Calculated properties

Crystal, Space group, System, Theory, Remark, Result
"hydroxylated α-cristobalite SiO2(101) (single silanols, 4.9 OH/nm²)", -, "O atom (in Cl3H2HfO3Ti; bonded to H, Hf and Ti) of the adsorbed product of the step Hf-O-H* + TiCl4 → Hf-O-TiCl3* + HCl (earlier: HfCl4 binds at O-H and loses Cl as HCl, then H2O replaces the grafted group's Cl with OH, releasing HCl (three times)), coverage 0.61 × 10¹⁴ cm⁻²", r²SCAN on r²SCAN+rVV10 geometries, the product may have lower forms, "net Bader charge of the oxygen atom in the ground state -1.30 e; Bader charge on core-ionised O, counting the hole's positive charge -0.96 e; gain in QTAIM electron population of the adsorbate due to the core hole (exaggerates the charge transfer) 0.14"
corundum (Al2O3), -, "As at the Al position, q = -2", r2SCAN, -, average partial charge from Bader analysis of 3 oxygen atoms 2.0 Å away from the defect center -1.56 e; net Bader charge of one aluminum atom located 2.7 Å from the centre of the defect 2.47 e; average partial charge from Bader analysis of 6 oxygen atoms 2.8 Å away from the defect center -1.67 e; average partial charge from Bader analysis of 5 aluminum atoms 3.0 Å away from the defect center 2.51 e; net Bader charge of one aluminum atom located 3.3 Å from the centre of the defect 2.52 e; net Bader charge of one aluminum atom located 4.1 Å from the centre of the defect 2.50 e
rutile O2Sn, -, "In–H defect pair (In_Sn–H_i), charge 0, atom: O with 1 H at 0.98 Å, 2 Sn at 2.15 to 2.17 Å and 1 In at 2.29 Å, 1.0 Å from the defect", r2SCAN, -, net Bader charge on O in the ground state -1.32 e; defect-induced change in the Bader charge on oxygen -0.03 e
monoclinic HfO2, -, "S–H defect pair (S_O–H_i), q = +1, 3-fold coordinated O site, host O–Hf bond lengths 2.04–2.14 Å", r2SCAN, -, net Bader charge of one oxygen atom located 0.9 Å from the centre of the defect -1.34 e; net Bader charge of one hafnium atom located 1.9 Å from the centre of the defect 2.54 e; net Bader charge of one hafnium atom located 2.4 Å from the centre of the defect 2.65 e; net Bader charge of one oxygen atom located 2.6 Å from the centre of the defect -1.34 e; net Bader charge of one oxygen atom located 2.8 Å from the centre of the defect -1.35 e; net Bader charge of one hafnium atom located 2.9 Å from the centre of the defect 2.65 e
"Si(100)-(2×1), with one NH2 and one H on each dimer, and every NH2 on the same side of the row", -, "O atom (in H2O, which has no bond to the surface; bonded to 2 H; accepting an H bond from N, donating an H bond to N) of reacted H2O2 (split into H2O (with no bond to the surface) and O (on Si)), coverage 0.85 per nm²", r²SCAN on r²SCAN+rVV10 geometries, other products may be lower, "net Bader charge of the oxygen atom in the ground state -1.29 e; Bader charge on core-ionised O, counting the hole's positive charge -0.80 e; gain in QTAIM electron population of the adsorbate due to the core hole (exaggerates the charge transfer) 0.18"
surface-hydroxylated m-ZrO2(001) (7.5 OH_br/nm²), -, "surface O atom (bonded to H and 2 Zr, and to Hf of the adsorbate; 0.1 Å above the adsorbate-free surface's top heavy atom) beside the adsorbed product of the step O-H* + HfCl4 → O-HfCl3* + HCl, coverage 0.93 × 10¹⁴ cm⁻²", r²SCAN on r²SCAN+rVV10 geometries, the product may have lower forms, "net Bader charge of the oxygen atom in the ground state -1.33 e; Bader charge on core-ionised O, counting the hole's positive charge -0.84 e"
bare NiAl(110), -, "O atom (bonded to Mo, and to Al of the surface) of intact adsorbed MoOCl4, coverage 1.08 per nm²", r²SCAN on r²SCAN+rVV10 geometries, "may be in another magnetic state; at best metastable, as a reacted form is lower", "net Bader charge of the oxygen atom in the ground state -1.14 e; Bader charge on core-ionised O, counting the hole's positive charge -0.81 e; gain in QTAIM electron population of the adsorbate due to the core hole (exaggerates the charge transfer) 0.83"
uncovered (111) face of CoSi2 with a terminal silicon–cobalt–silicon trilayer, -, "O atom (bonded to H, and to Si and Co of the surface) of intact adsorbed OH, coverage 0.91 × 10¹⁴ cm⁻²", r²SCAN on r²SCAN+rVV10 geometries, -, "net Bader charge of the oxygen atom in the ground state -1.40 e; Bader charge on core-ionised O, counting the hole's positive charge -0.92 e; gain in QTAIM electron population of the adsorbate due to the core hole (exaggerates the charge transfer) 0.38"
ordered Hf0.5Zr0.5O2, "Pc, monoclinic", "Si–vacancy defect pair (Si_Hf–V_O), +2 charge state, polar o-phase, Hf and Zr ordered on alternate (001) planes, O site with O–Hf = 2.04–2.14 Å (×2) and O–Zr = 2.17 Å (×1)", r2SCAN, -, net Bader charge of one oxygen atom located 3.7 Å from the centre of the defect -1.31 e; average partial charge from Bader analysis of 2 oxygen atoms 4.0 Å away from the defect center -1.32 e; net Bader charge of one oxygen atom located 4.9 Å from the centre of the defect -1.31 e